[r²SCAN] Pt2In3 (P-3m1), along: 0 0 1: ideal tensile strength = 6.9 GPa, tensile strain at the peak stress = 8 %
[r²SCAN] KCuH2 (C2/c), along: 0 0 1: ideal tensile strength = 12.5 GPa, tensile strain at the peak stress = 16 %
[r²SCAN] NbN (Fm-3m), along: 1 1 1: ideal tensile strength = 101.6 GPa, tensile strain at the peak stress = 52 %